DFT results

Q: What does r²SCAN give for La3B2N5 (P21/c)?
A: The 44 component of the elastic stiffness tensor in Voigt notation is 64.9 GPa, the 55 component of the elastic stiffness tensor in Voigt notation is 66.6 GPa, the 66 component of the elastic stiffness tensor in Voigt notation is 72.0 GPa, the 15 component of the elastic stiffness tensor in Voigt notation is -1.4 GPa, the 25 component of the elastic stiffness tensor in Voigt notation is 0.3 GPa and the 35 component of the elastic stiffness tensor in Voigt notation is -1.6 GPa.

Task: estimate the r²SCAN result for Sc2MnRh3 intermetallic (No. 65).
Answer: 11 component of the elastic stiffness tensor in Voigt notation 247 GPa, 12 component of the elastic stiffness tensor in Voigt notation 105 GPa, 13 component of the elastic stiffness tensor in Voigt notation 120 GPa, 22 component of the elastic stiffness tensor in Voigt notation 246 GPa, 23 component of the elastic stiffness tensor in Voigt notation 117 GPa and 33 component of the elastic stiffness tensor in Voigt notation 235 GPa

Q: What does r²SCAN give for Sr2LaBiO6 (strontium lanthanum bismuth oxide) (No. 12)?
A: The 44 component of the elastic stiffness tensor in Voigt notation is 65.9 GPa, the 55 component of the elastic stiffness tensor in Voigt notation is 58.6 GPa, the 66 component of the elastic stiffness tensor in Voigt notation is 18.8 GPa, the 15 component of the elastic stiffness tensor in Voigt notation is 5.2 GPa, the 25 component of the elastic stiffness tensor in Voigt notation is -12.1 GPa and the 35 component of the elastic stiffness tensor in Voigt notation is -18.0 GPa.

Q: What does r²SCAN give for Au3ScO6 (gold scandium oxide) (No. 2)?
A: The 45 component of the elastic stiffness tensor in Voigt notation is -28.9 GPa, the 46 component of the elastic stiffness tensor in Voigt notation is -14.7 GPa and the 56 component of the elastic stiffness tensor in Voigt notation is 39.1 GPa.

Q: What does r²SCAN give for ordered Mg0.25Zn0.75WO4 (No. 3)?
A: The 11 component of the elastic stiffness tensor in Voigt notation is 298 GPa, the 12 component of the elastic stiffness tensor in Voigt notation is 119 GPa, the 13 component of the elastic stiffness tensor in Voigt notation is 116 GPa, the 22 component of the elastic stiffness tensor in Voigt notation is 219 GPa, the 23 component of the elastic stiffness tensor in Voigt notation is 104 GPa and the 33 component of the elastic stiffness tensor in Voigt notation is 246 GPa.

Task: estimate the r²SCAN+rVV10 result for Bi2Ge3S6 (No. 160).
Answer: 11 component of the elastic stiffness tensor in Voigt notation 75.8 GPa, 12 component of the elastic stiffness tensor in Voigt notation 29.8 GPa, 13 component of the elastic stiffness tensor in Voigt notation 15.7 GPa, 33 component of the elastic stiffness tensor in Voigt notation 34.8 GPa, 44 component of the elastic stiffness tensor in Voigt notation 21.4 GPa and 14 component of the elastic stiffness tensor in Voigt notation -11.9 GPa

Q: What does r²SCAN give for Ba3BiZr2O9 (barium bismuth zirconium oxide) (No. 164)?
A: The 11 component of the elastic stiffness tensor in Voigt notation is 253 GPa, the 12 component of the elastic stiffness tensor in Voigt notation is 86.4 GPa, the 13 component of the elastic stiffness tensor in Voigt notation is 96.0 GPa, the 33 component of the elastic stiffness tensor in Voigt notation is 242 GPa, the 44 component of the elastic stiffness tensor in Voigt notation is 93.0 GPa and the 14 component of the elastic stiffness tensor in Voigt notation is -14.4 GPa.

Task: estimate the r²SCAN result for W2Rh3Ir3 intermetallic (No. 38).
Answer: 11 component of the elastic stiffness tensor in Voigt notation 643 GPa, 12 component of the elastic stiffness tensor in Voigt notation 221 GPa, 13 component of the elastic stiffness tensor in Voigt notation 222 GPa, 22 component of the elastic stiffness tensor in Voigt notation 601 GPa, 23 component of the elastic stiffness tensor in Voigt notation 206 GPa and 33 component of the elastic stiffness tensor in Voigt notation 593 GPa

Q: What does r²SCAN give for Ca2LaVN4 (calcium lanthanum vanadium nitride) (No. 31)?
A: The 11 component of the elastic stiffness tensor in Voigt notation is 136 GPa, the 12 component of the elastic stiffness tensor in Voigt notation is 98.7 GPa, the 13 component of the elastic stiffness tensor in Voigt notation is 85.7 GPa, the 22 component of the elastic stiffness tensor in Voigt notation is 151 GPa, the 23 component of the elastic stiffness tensor in Voigt notation is 87.0 GPa and the 33 component of the elastic stiffness tensor in Voigt notation is 109 GPa.

Task: estimate the r²SCAN result for HfNi2Pt intermetallic (No. 123).
Answer: 11 component of the elastic stiffness tensor in Voigt notation 343 GPa, 12 component of the elastic stiffness tensor in Voigt notation 170 GPa, 13 component of the elastic stiffness tensor in Voigt notation 156 GPa, 33 component of the elastic stiffness tensor in Voigt notation 299 GPa, 44 component of the elastic stiffness tensor in Voigt notation 125 GPa and 66 component of the elastic stiffness tensor in Voigt notation 106 GPa

Q: What does r²SCAN give for BaTiOF4 (No. 57)?
A: The 11 component of the elastic stiffness tensor in Voigt notation is 61.8 GPa, the 12 component of the elastic stiffness tensor in Voigt notation is 45.3 GPa, the 13 component of the elastic stiffness tensor in Voigt notation is 43.8 GPa, the 22 component of the elastic stiffness tensor in Voigt notation is 138 GPa, the 23 component of the elastic stiffness tensor in Voigt notation is 38.1 GPa and the 33 component of the elastic stiffness tensor in Voigt notation is 130 GPa.

Task: estimate the r²SCAN+rVV10 result for Ba2Sr5Sb3O2 (No. 139).
Answer: 11 component of the elastic stiffness tensor in Voigt notation 82.0 GPa, 12 component of the elastic stiffness tensor in Voigt notation 34.7 GPa, 13 component of the elastic stiffness tensor in Voigt notation 27.7 GPa, 33 component of the elastic stiffness tensor in Voigt notation 56.6 GPa, 44 component of the elastic stiffness tensor in Voigt notation 22.0 GPa and 66 component of the elastic stiffness tensor in Voigt notation 39.5 GPa

Q: What does r²SCAN give for VWMo (C2/m)?
A: The 44 component of the elastic stiffness tensor in Voigt notation is 145 GPa, the 55 component of the elastic stiffness tensor in Voigt notation is 83.4 GPa, the 66 component of the elastic stiffness tensor in Voigt notation is 85.4 GPa, the 15 component of the elastic stiffness tensor in Voigt notation is -6.8 GPa, the 25 component of the elastic stiffness tensor in Voigt notation is 4.6 GPa and the 35 component of the elastic stiffness tensor in Voigt notation is -11.0 GPa.

Q: What does r²SCAN give for CaMg2Ti2O7 (calcium magnesium titanium oxide) (No. 36)?
A: The 44 component of the elastic stiffness tensor in Voigt notation is 93.4 GPa, the 55 component of the elastic stiffness tensor in Voigt notation is 105 GPa and the 66 component of the elastic stiffness tensor in Voigt notation is 111 GPa.

Q: What does r²SCAN give for Cs2Al2O(PO4)2 (No. 2)?
A: The 11 component of the elastic stiffness tensor in Voigt notation is 70.9 GPa, the 12 component of the elastic stiffness tensor in Voigt notation is 9.4 GPa, the 13 component of the elastic stiffness tensor in Voigt notation is 18.9 GPa, the 22 component of the elastic stiffness tensor in Voigt notation is 103 GPa, the 23 component of the elastic stiffness tensor in Voigt notation is 18.2 GPa and the 33 component of the elastic stiffness tensor in Voigt notation is 38.5 GPa.

Q: What does r²SCAN give for ZnPtTeO6 (No. 163)?
A: The 11 component of the elastic stiffness tensor in Voigt notation is 324 GPa, the 12 component of the elastic stiffness tensor in Voigt notation is 139 GPa, the 13 component of the elastic stiffness tensor in Voigt notation is 89.4 GPa, the 33 component of the elastic stiffness tensor in Voigt notation is 164 GPa, the 44 component of the elastic stiffness tensor in Voigt notation is 48.2 GPa and the 15 component of the elastic stiffness tensor in Voigt notation is -22.0 GPa.

Task: estimate the r²SCAN result for HfIr2Cu intermetallic (No. 123).
Answer: 11 component of the elastic stiffness tensor in Voigt notation 360 GPa, 12 component of the elastic stiffness tensor in Voigt notation 169 GPa, 13 component of the elastic stiffness tensor in Voigt notation 200 GPa, 33 component of the elastic stiffness tensor in Voigt notation 345 GPa, 44 component of the elastic stiffness tensor in Voigt notation 125 GPa and 66 component of the elastic stiffness tensor in Voigt notation 137 GPa

Task: estimate the r²SCAN result for LiMgIrO4 (lithium magnesium iridium oxide) (No. 74).
Answer: 11 component of the elastic stiffness tensor in Voigt notation 152 GPa, 12 component of the elastic stiffness tensor in Voigt notation 54.5 GPa, 13 component of the elastic stiffness tensor in Voigt notation 70.8 GPa, 22 component of the elastic stiffness tensor in Voigt notation 260 GPa, 23 component of the elastic stiffness tensor in Voigt notation 77.3 GPa and 33 component of the elastic stiffness tensor in Voigt notation 145 GPa

Q: What does r²SCAN+rVV10 give for C11H10Cl2N4OZn (No. 43)?
A: The 11 component of the elastic stiffness tensor in Voigt notation is 24.4 GPa, the 12 component of the elastic stiffness tensor in Voigt notation is 7.3 GPa, the 13 component of the elastic stiffness tensor in Voigt notation is 14.7 GPa, the 22 component of the elastic stiffness tensor in Voigt notation is 20.6 GPa, the 23 component of the elastic stiffness tensor in Voigt notation is 13.2 GPa and the 33 component of the elastic stiffness tensor in Voigt notation is 36.3 GPa.

Q: What does r²SCAN give for Zr2Fe2Al (Immm)?
A: The 11 component of the elastic stiffness tensor in Voigt notation is 186 GPa, the 12 component of the elastic stiffness tensor in Voigt notation is 87.3 GPa, the 13 component of the elastic stiffness tensor in Voigt notation is 96.9 GPa, the 22 component of the elastic stiffness tensor in Voigt notation is 223 GPa, the 23 component of the elastic stiffness tensor in Voigt notation is 58.6 GPa and the 33 component of the elastic stiffness tensor in Voigt notation is 169 GPa.

Q: What does r²SCAN give for Cs2Sb4O11 (No. 12)?
A: The 46 component of the elastic stiffness tensor in Voigt notation is 0.1 GPa.

Q: What does r²SCAN give for Tm6Ni2Sn intermetallic (No. 71)?
A: The 11 component of the elastic stiffness tensor in Voigt notation is 107 GPa, the 12 component of the elastic stiffness tensor in Voigt notation is 37.0 GPa, the 13 component of the elastic stiffness tensor in Voigt notation is 57.5 GPa, the 22 component of the elastic stiffness tensor in Voigt notation is 108 GPa, the 23 component of the elastic stiffness tensor in Voigt notation is 44.0 GPa and the 33 component of the elastic stiffness tensor in Voigt notation is 107 GPa.

Q: What does r²SCAN give for Ti8PdSi2Sb4 (I-42m)?
A: The 11 component of the elastic stiffness tensor in Voigt notation is 206 GPa, the 12 component of the elastic stiffness tensor in Voigt notation is 85.6 GPa, the 13 component of the elastic stiffness tensor in Voigt notation is 64.2 GPa, the 33 component of the elastic stiffness tensor in Voigt notation is 217 GPa, the 44 component of the elastic stiffness tensor in Voigt notation is 53.7 GPa and the 66 component of the elastic stiffness tensor in Voigt notation is 60.0 GPa.

Task: estimate the r²SCAN result for Hf6CN2 (No. 162).
Answer: 11 component of the elastic stiffness tensor in Voigt notation 351 GPa, 12 component of the elastic stiffness tensor in Voigt notation 66.0 GPa, 13 component of the elastic stiffness tensor in Voigt notation 92.6 GPa, 33 component of the elastic stiffness tensor in Voigt notation 349 GPa, 44 component of the elastic stiffness tensor in Voigt notation 41.7 GPa and 15 component of the elastic stiffness tensor in Voigt notation 45.2 GPa

Task: estimate the r²SCAN result for SrNi2B2N (No. 139).
Answer: 11 component of the elastic stiffness tensor in Voigt notation 222 GPa, 12 component of the elastic stiffness tensor in Voigt notation 143 GPa, 13 component of the elastic stiffness tensor in Voigt notation 114 GPa, 33 component of the elastic stiffness tensor in Voigt notation 228 GPa, 44 component of the elastic stiffness tensor in Voigt notation 90.7 GPa and 66 component of the elastic stiffness tensor in Voigt notation 124 GPa

Q: What does r²SCAN give for Y2CoNiSi4 (Amm2)?
A: The 44 component of the elastic stiffness tensor in Voigt notation is 77.8 GPa, the 55 component of the elastic stiffness tensor in Voigt notation is 88.1 GPa and the 66 component of the elastic stiffness tensor in Voigt notation is 63.3 GPa.

Task: estimate the r²SCAN+U result for Ni2ScTaO6 (nickel scandium tantalum oxide) (No. 146).
Answer: 11 component of the elastic stiffness tensor in Voigt notation 308 GPa, 12 component of the elastic stiffness tensor in Voigt notation 145 GPa, 13 component of the elastic stiffness tensor in Voigt notation 135 GPa, 33 component of the elastic stiffness tensor in Voigt notation 284 GPa, 44 component of the elastic stiffness tensor in Voigt notation 88.7 GPa and 14 component of the elastic stiffness tensor in Voigt notation -2.6 GPa

Task: estimate the r²SCAN result for Li6NBr3 (No. 14).
Answer: 44 component of the elastic stiffness tensor in Voigt notation 20.1 GPa, 55 component of the elastic stiffness tensor in Voigt notation 18.3 GPa, 66 component of the elastic stiffness tensor in Voigt notation 9.2 GPa, 15 component of the elastic stiffness tensor in Voigt notation -0.1 GPa, 25 component of the elastic stiffness tensor in Voigt notation 4.7 GPa and 35 component of the elastic stiffness tensor in Voigt notation -1.9 GPa

Task: estimate the r²SCAN result for Tm3Ru (Pnma).
Answer: 44 component of the elastic stiffness tensor in Voigt notation 28.5 GPa, 55 component of the elastic stiffness tensor in Voigt notation 42.1 GPa and 66 component of the elastic stiffness tensor in Voigt notation 38.8 GPa

Task: estimate the r²SCAN result for AuSe2 (gold selenide) (No. 11).
Answer: 46 component of the elastic stiffness tensor in Voigt notation 4.7 GPa

Q: What does r²SCAN give for Ni4Rh3 intermetallic (No. 12)?
A: The 46 component of the elastic stiffness tensor in Voigt notation is 4.5 GPa.

Q: What does r²SCAN give for Pt2AuZn intermetallic (No. 166)?
A: The 11 component of the elastic stiffness tensor in Voigt notation is 294 GPa, the 12 component of the elastic stiffness tensor in Voigt notation is 148 GPa, the 13 component of the elastic stiffness tensor in Voigt notation is 154 GPa, the 33 component of the elastic stiffness tensor in Voigt notation is 254 GPa, the 44 component of the elastic stiffness tensor in Voigt notation is 29.8 GPa and the 14 component of the elastic stiffness tensor in Voigt notation is 11.9 GPa.